Simulation summary

| compound | case | theory | remark | Gibbs free energy barrier at 80 °C (largest rise from the reactants or any preceding minimum) [kJ/mol] | log10 of the Eyring rate constant per bond (s⁻¹) at 80 °C and 1 M etchant | Gibbs free energy barrier at 160 °C (largest rise from the reactants or any preceding minimum) [kJ/mol] | log10 of the Eyring rate constant per bond (s⁻¹) at 160 °C and 1 M etchant |
|---|---|---|---|---|---|---|---|
| aqueous hydrolysis, with H₃PO₄ assisting, of the Si-O bond joining Si(OH)₃ and OSi(CH₃)₃ in a silylated-oxide or low-k-film cluster model | extra explicit waters: 3, etchant: 1 M, mechanism: associative | ωB97M-V/SMD//B3LYP-D4 | this method missed its lab check; the change with temperature is unreliable | 93.9 | -1.0 | 112.7 | -0.6 |